DFT results

(010) Ni3AgSn2Bi surface (Cm, monoclinic), thickness t = 6.3 Å; GGA-PBEsol; density of states within about 0.2 eV of the Fermi level: 0.692 states/eV per atom
(10-10) TaNiGa surface (P-62m, hexagonal), thickness t = 10.9 Å; r²SCAN; density of states within about 0.2 eV of the Fermi level: 0.751 states/eV per atom
Mn2FeGa, thin film exposing the (110) face, ~8 Å thick, outermost Ga replaced by Sn; GGA-PBEsol (remark: doubtful: the cells may be in different spin or electronic states, so their differences needn't come from the stated change); density of states within about 0.2 eV of the Fermi level: 0.859 states/eV per atom; spin polarisation near the Fermi level: 3.37 %; largest spin moment on one atom: 2.781 μB
(110) Ti4RuCoCu2 surface (P4mm, tetragonal), thickness t = 10.8 Å; r²SCAN (remark: doubtful); density of states within about 0.2 eV of the Fermi level: 0.775 states/eV per atom; spin polarisation near the Fermi level: -1.16 %; largest spin moment on one atom: 1.613 μB
(11-20) Au3AgZn4 surface (R-3m, rhombohedral), thickness t = 4.4 Å; WC; density of states within about 0.2 eV of the Fermi level: 0.377 states/eV per atom
(010) CaPtSi surface (Pnma, orthorhombic), thickness t = 6.5 Å; HSE12; density of states within about 0.2 eV of the Fermi level: 0.310 states/eV per atom
(0001) europium oxide fluoride surface (R-3m, rhombohedral), thickness t = 6.4 Å; WC; density of states within about 0.2 eV of the Fermi level: 2.095 states/eV per atom; spin polarisation near the Fermi level: 100 %; largest spin moment on one atom: 6.135 μB
(11-20) RuRhCoAl surface (P3m1, trigonal), thickness t = 8.2 Å; r²SCAN+rVV10; density of states within about 0.2 eV of the Fermi level: 0.733 states/eV per atom; spin polarisation near the Fermi level: -24.76 %; largest spin moment on one atom: 2.248 μB
(110) Ge3C2 surface (Imm2, orthorhombic), thickness t = 4.9 Å; GGA-PBEsol; density of states within about 0.2 eV of the Fermi level: 0.288 states/eV per atom
(100) PdPtGe surface (P4/nmm, tetragonal), thickness t = 5.7 Å; r²SCAN+SOC (remark: doubtful); density of states within about 0.2 eV of the Fermi level: 0.452 states/eV per atom
(110) Nb3In surface (P4/mmm, tetragonal), thickness t = 4.8 Å; r²SCAN; density of states within about 0.2 eV of the Fermi level: 1.228 states/eV per atom
(110) YRhGe surface (Pnma, orthorhombic), thickness t = 7.2 Å; r²SCAN+SOC; density of states within about 0.2 eV of the Fermi level: 0.563 states/eV per atom
(100) LaPdNiSb2 surface (P4/nmm, tetragonal), thickness t = 6.8 Å; GGA-PBEsol (remark: doubtful); density of states within about 0.2 eV of the Fermi level: 0.555 states/eV per atom
(11-20) Zr4SnPN2 surface (P-6m2, hexagonal), thickness t = 8.3 Å; GGA-PBEsol; density of states within about 0.2 eV of the Fermi level: 0.504 states/eV per atom
Ca2MgIn6, thin film exposing the (10-10) face, roughly 11 angstroms thick, using the ordered phase's crystallographic axes, outermost indium atoms replaced by thallium; r²SCAN; density of states within about 0.2 eV of the Fermi level: 0.393 states/eV per atom
(101) La2NiGa10 surface (I4/mmm, tetragonal), thickness t = 8.5 Å; r²SCAN; density of states within about 0.2 eV of the Fermi level: 0.365 states/eV per atom